According to HSE06, a Ti–vacancy defect pair (Ti_Mg–Va_Mg) in rock-salt magnesium oxide (charge +2, spin 1, about C2v symmetry, nucleus: Mg with 6 O at 2.06 to 2.13 Å, 2.13 Å from the atom with the most spin) (remark: HSE06, which gave the structure, may spread the hole too far; the isotropic part lacks core polarization) has a ²⁵Mg Fermi contact term a_iso of 1.77 MHz and an anisotropic ²⁵Mg hyperfine coupling constant b (A∥ = a + 2b) of 0.10 MHz.

According to r2SCAN, amorphous SiO2 with one added W atom (+3 charge state, Fermi level at the middle of the gap, averaged over supercells using the most stable site in each) (remark: not checked against measurements; a learned potential made the glass) has an E_sol (ref. bulk W) of 9.29 eV and an incorporation energy relative to an isolated W atom of 1.37 eV.

According to r2SCAN, a Si dangling bond with mixed back-bonding (two O, one Si) near SiO2-covered Si(111) (1.4 Å into the amorphous SiO2 from interface 1, total charge 0, reaction: Si-H + HF → Si-F + H2) (remark: one path at one site in one model; the products have a lower arrangement; not checked against measurements) has a barrier height for the reverse reaction of 1.97 eV and a reaction energy of -0.99 eV.

According to r2SCAN, an ordered alloy with Bi on 1 of 16 W sites in W [Im-3m] (neutral W15Bi cell of symmetry Pm-3m, in tension along [100], other stresses relaxed) has a volume strain ε_V in tension at ε = 1% of 0.4 %, a volume strain ε_V in tension at ε = 2.5% of 0.9 %, a volume strain ε_V in tension at ε = 5% of 1.8 %, a volume strain ε_V in tension at ε = 7.5% of 2.6 %, a volume strain ε_V in tension at ε = 10% of 3.2 % and a volume strain ε_V in tension at ε = 12.5% of 3.7 %.

At the ωB97M-V//ωB97X-D3(BJ) level, the oxidative addition reaction IrCl3 + SiH2Cl2 → IrH(SiHCl2)Cl3 in the gas phase (remark: this method missed its lab check on activation energies; strong spin-orbit coupling is left out) shows a TS enthalpy at 298 K vs. separated reactants (triplet path, step 1 of 2) of -40.7 kJ/mol.

According to HISS, a Na dopant on an Al site in wurtzite aluminum nitride (overall spin moment 2 μB when the defect charge is +2, 3 μB when it is +1) (remark: the spin is unsure; may be a broken-symmetry spin state; the carrier changes its orbital on the way; such barriers missed their lab check, and real ones can be far lower) has a classical hole capture barrier at charge +1 from the configuration coordinate diagram of 0.01 eV and an activation barrier for capture of a hole at charge +1, Marcus model of 0.01 eV.

According to RPBE//rev-vdW-DF2, the reaction Al(C2H5)(acac)* → Al(acac)* + C2H5* on Al/Cu-terminated η2-CuAl(001) (axes b < c < a) (acac: acetylacetonate) (remark: the barrier may be too low, as DFT didn't follow the whole path; a much lower path may exist) has an activation energy from the adsorbed reactant of 1.30 eV.

According to ωB97M-V/SMD//B3LYP-D4, the second intermediate in the aqueous cleavage of the Si-O bond of Si(NH2)2(OH)-OSiH3 (a cluster model of silicon oxynitride) by H3PO4 with H3O⁺ (3 further explicit waters, etchant at 1 mol/L, its parts already together, associative path; at this point: adduct) has a Wiberg bond order (WBO) of the silicon–oxygen bond to the leaving group of 0.71, an IAO atomic charge at the Si centre of 1.83 e and an IAO partial charge of the leaving oxygen atom of -1.01 e.

At the r2SCAN level, N on O's site in amorphous Ga-Zn oxide (Ga:Zn = 5:1) (mean over sites) (remark: a learned potential made the glass; not checked against measurements, and a related check on crystals missed) shows an incorporation energy of ½N2 into the O vacancy (initial charge 0, final charge -1, Fermi energy at the CBM, negative if exothermic) of -0.52 eV.

According to LDA, CaTiO3 in the perovskite structure with 1 Na and 1 F substituting for Ca and O, respectively, per 8 f.u. (most stable configuration found, fully relaxed, Pm symmetry, pseudocubic a ≤ b ≤ c, clamped single-domain values at 0 K) (remark: the same calculation in r2SCAN+rVV10 missed its lab check; the perovskite cell's tilts and polarity may come from its cation order; functionals disagree over twofold along one direction; the cell is polar, so this may be a frozen ferroelectric's response; r2SCAN+rVV10 overestimates undoped CaTiO3's permittivity) has an average static dielectric constant of 117, a static k-value in the a direction of 136, a total (electronic + ionic) dielectric constant along b of 134 and a static relative permittivity along the c axis of 82.2.

According to r2SCAN, a Ga atom (bonded to 4 O; 2.44 Å from the defect) at interstitial H (charge +1; as a hydroxyl; nearest metals Ga at 2.4 Å, Ga at 2.5 Å, Ga at 2.6 Å, In at 2.8 Å and Zn at 2.8 Å) in amorphous indium gallium zinc oxide with an atomic ratio of In:Ga:Zn = 2:3:1 (remark: such values missed their lab check; a learned potential made the glass) has a ⁷¹Ga quadrupolar coupling constant C_Q of 21.9 MHz and a quadrupolar asymmetry parameter η_Q of 0.16.

At the r2SCAN ΔSCF level, Be on Ga's site next to Cl on O's site in beta-Ga2O3 [C2/m] (charge +2, on the O site with 3 Ga at 1.84 to 1.94 Å and the Ga site with 4 O at 1.84 to 1.87 Å, atom: Be with 3 O at 1.57 to 1.62 Å and 1 Cl at 2.31 Å, part of the defect) (remark: such values missed their lab check, which had only other elements; the ground state's spin is unsure) shows a ΔE_B(Be 1s) relative to Be_Ga (q = -1) of 1.26 eV.

At the rev-vdW-DF2 level, H transfer from adsorbed CHC to the Si/Ti-terminated C54-TiSi2(131) surface (unit cell with a < b < c) to give C2* and H* (remark: not checked against measurements) shows a reaction energy for separately adsorbed reactants and products of 0.15 eV.

At the r2SCAN+rVV10 on rev-vdW-DF2 geometries level, an ordered monolayer of the alcohol C18H38O (R-OH → RO* + H*, R = octadecyl, H* on a surface anion) on pristine (110) surface of rutile SnO2 (remark: this kind of calculation missed its lab check; sensitive to the slab's thickness; at one density or more, protons moved, so the layer isn't quite the equation's product) shows a packing density with the lowest energy per molecule among 2.33, 3.11 and 4.66 of 2.33 molecules/nm².

According to DD-PBE0 on HSE06 geometries, F on O's site next to Ga on Al's site in theta-Al2O3 [C2/m] (charge 0, spin 1/2, on the Al site with 4 O at a mean 1.77 Å and the O site with 3 Al at a mean 1.83 Å, about Cs symmetry, nucleus: O with 3 Al at 1.76 to 1.88 Å, 3.19 Å from the atom with the most spin, mean of 2 alike) (remark: this charge is never the stable one) has a ¹⁷O isotropic hyperfine coupling constant of -21.1 MHz, a ¹⁷O anisotropic HFCC A_aniso (A∥ = A_iso + 2A_aniso) of -2.21 MHz, a ¹⁷O quadrupolar coupling constant C_Q of 3.16 MHz and a N↑ − N↓ in the atom's Voronoi cell of 0.027 electrons.

At the RPBE//rev-vdW-DF2 level, the reaction Si2H6* → 2 SiH3* on Mo(110) precovered with 1.7 (CH3)3CN per nm² (1.75 nm² cell) (remark: the path may rise further; only an estimate, as no saddle converged; further bonds break past the saddle) shows a TS energy vs. gas-phase reactant of 1.26 eV.

According to HSE06 + a hydrogenic model with r2SCAN's band mass, a Zn dopant on a Bi site in alpha-bismuth selenide (remark: spin-orbit coupling matters here, and is left out; this method missed its lab check) has a transition level ε(0/-) measured from the VBM of 0.00 eV and a transition level ε(0/-) measured down from the CBM of 0.84 eV.

At the r2SCAN+rVV10 level, Ta_W in free-standing monolayer 2H-WS2 under 4% biaxial tensile strain (remark: such values missed their lab check) shows a transition level ε(0/-) measured from the VBM of 0.47 eV, a transition level ε(0/-) measured down from the CBM of 0.54 eV and a (0/-1) charge transition level relative to the vacuum level of -5.22 eV.

According to rev-vdW-DF2, S in place of one N atom 4.8 Å below the N-terminated ε-TaN(10-11) surface (remark: this method missed its lab check on pure metals) has a substitution energy (S taken from gaseous H2S minus H2, N returned to gaseous NH3 minus 3/2 H2) of 2.78 eV.

At the r2SCAN+rVV10 level, a surface Si atom (bonded to 2 Si, and to N and Co of the adsorbate; 1.5 Å below the adsorbate-free surface's top heavy atom) beside reacted Co(CO)3(NO) (turned into C3HCoNO4 (with H from the slab, on Si)) on Si(100)-(2×1):H,OH with one of each on every dimer and all OH along the same edge of the row (adsorption density 0.85 nm⁻²) (remark: the surface is metastable, as it has a lower form; other products may be lower) shows a d_min(Si–Si) of 2.33 angstrom, an upper end of the Si–Si bond-length range of 2.36 angstrom, a Si–N bond length to the adsorbate of 1.79 angstrom and a Si–Co bond length to the adsorbate of 2.25 angstrom.

At the optB86b-vdW level, ZrSSe stacked AbC CaB on a ZrS2 layer, its S side down and Se side up (S-Zr-Se) (stacking listed bottom to top, anions in uppercase, layers strained to a common in-plane lattice constant) (remark: not checked against measurements) shows an out-of-plane potential difference (top minus bottom, in vacuum) of -13.7 mV.

At the DD-r2SCAN level, a Zn–vacancy defect pair (Zn_Ga–Va_Ga) in α-gallium nitride (total spin moment of 0 μB in the 0 charge state and 1 μB in the -1 charge state, with a metastable structure in the -1 charge state) (remark: the same atoms are lower as another defect; such values missed their lab check) shows a luminescence band width at 0 K for capture of a hole by the defect with charge -1 of 0.49 eV.

At the r2SCAN level, cubic equiatomic iron-cobalt [Pm-3m, no. 221] (stretched along [111], otherwise unconstrained) (remark: the same calculation in PBEsol missed its lab check; in PBEsol an instability sets in before the peak) shows an ideal tensile strength σ_ideal at the first Cauchy stress maximum of 31.7 GPa.

At the G₀W₀@r2SCAN + r2SCAN relaxation energies level, a C dopant on an Y site in rhombohedral yttrium oxyfluoride [R-3m, no. 166] (remark: an unsure finite-size correction; the carriers may be the host's own; a charge may not be stable; the host's gap may be too narrow; not converged with the cell's size; not checked against measurements) shows a transition level ε(4-/5-) measured from the VBM of 6.85 eV.

At the r2SCAN+rVV10 level, a free-standing (001) film of 6 cation layers cut from polar orthorhombic (Pca21) Hf0.5Zr0.5O2 (polar axis c, Hf and Zr in alternate planes, with 1 × (O replaced by 2 Cl) on each face per 26 Å² cell, faces named by its polarization as cut) (remark: not checked against measurements; the film left that phase as it relaxed, and what it became depends on the search) shows a difference in vacuum energy level, positively poled face minus negatively poled face of -0.19 eV.

According to harmonic transition-state theory on rev-vdW-DF2, the Hf(NH3)Br* fragmentation step giving HfBr* + NH3* on a HfN(100) slab with an Hf/N mixed termination (remark: this method missed its lab check on barriers) has a log10 of the forward rate coefficient in s⁻¹ at 200 °C of 4.2, a log10 of the forward rate coefficient in s⁻¹ at 300 °C of 5.7, a log10 of the forward rate coefficient in s⁻¹ at 400 °C of 6.7 and a 300 °C reverse rate constant per site at unit coverages, log10(k/s⁻¹) of 6.8.

According to ωB97M-V/C-PCM//B3LYP-D4, the aqueous cleavage of the Al-P bond of AlCl2(H2O)-PH2 (a cluster model of AlP) by water (3 further explicit waters, in pure water, hydrolysis) (remark: this method missed its lab check; the metal has fewer neighbors than in many solids, so may react far more easily than its film; the metal may hold too few waters; ωB97M-V's barriers on metals are below measured ones) has a Gibbs energy of activation at 25 °C taken as the largest increase from the reactants or any preceding minimum of 37.3 kJ/mol and a log10 of the reaction rate per bond in 1/s from the Eyring equation for pure water at 25 °C of 6.3.

At the HSE06-D3(BJ)//r2SCAN+rVV10 level, the etch step (*Ge)GeH3 + *Ge-H → *Ge + *Ge + GeH4(g) (GeH4 leaving, with a neighbour's H; once the site has reacted with 2 H2) on dimerized Ge(100)-(2×1) with one terminal Ge-H bond per dimer atom (simulation cell of 1.28 nm²) (remark: its k-points omit Γ, so the gap may be too wide) shows a calculated electronic gap of the starting thin slab model, counting surface states of 1.86 eV, an energy of the highest occupied state of the initial slab, referenced to vacuum of -5.14 eV, an energy of the lowest unoccupied state of the initial slab, referenced to vacuum of -3.28 eV and a calculated thin-slab band gap including surface states at the transition state of 0.97 eV.

According to r2SCAN+rVV10, an F atom (bonded to 3 Ta of the surface; one of 2 alike) of reacted WF6 (split into F4W (on Ta) and 2 × F (on Ta)) on adsorbate-free Ta(110) (adsorption density 0.81 nm⁻²) (remark: other products may be lower) has a min. F-Ta bond length (to surface) of 2.17 angstrom, a d_max(F–Ta_surf) of 2.23 angstrom and a height relative to the topmost heavy atom of the surface before adsorption of 1.3 angstrom.

At the HSE06 on r2SCAN geometries level, cubic diamond (Fd-3m) with 1.56% substitution of C by Te (dopant density 2.8×10²¹ cm⁻³) (periodic dopant array, charge state q = 0, cell fixed to the undoped r2SCAN lattice, local symmetry 3m, no SOC) (remark: not checked against measurements; another form is close in energy, and other methods may prefer it; one dopant per cell can't show mixed charge states) shows a host-band free-carrier count per dopant of 0.00.

At the transition-state theory with Eckart tunneling on ωB97M-V//ωB97X-D3(BJ) level, SiH2I2 + SiF2 → SiHF2SiHI2 (insertion, gas phase) (remark: this method missed its lab check on rates; may be far slower at low pressure) shows a log₁₀[k_∞(100 °C)/(cm³ molec⁻¹ s⁻¹)] of -31.1, a log₁₀[k_∞(200 °C)/(cm³ molec⁻¹ s⁻¹)] of -27.6, a log₁₀[k_∞(300 °C)/(cm³ molec⁻¹ s⁻¹)] of -25.3 and a log₁₀[k_∞(400 °C)/(cm³ molec⁻¹ s⁻¹)] of -23.6.

According to LC-ωPBE-D3(BJ)/SMD//B3LYP-D4, hydrolysis of SiH(GeH3)(OH)–GeH3 (a cluster mimicking SiGe) at the Si–Ge bond promoted by NH3(aq) (microsolvated by 3 extra waters, 1 mol/L etchant, associative route) (remark: this method missed its lab check; ωB97M-V's barriers for Ge and SiGe are far above those from measured etch rates) has a Gibbs energy of activation at 25 °C taken as the largest increase from the reactants or any preceding minimum of 54.8 kJ/mol and a log10 of the Eyring rate constant per bond (s⁻¹) at 25 °C and 1 M etchant of 3.2.